Computed values

compound  symmetry  case  functional  result
Hf5CN4  I4/m  neutral Hf vacancy (next to 2 C and 4 N), 30-atom cell  GGA-PBEsol  DOS near EF (about ±0.4 eV) 0.225 states/eV per atom
ordered Ga0.25Al0.75Sb  No. 160  Pb atom occupying a Ga lattice site, substituted fraction x = 1/4  PET-OMat-S (machine-learned potential)  substitutional energy 0.99 eV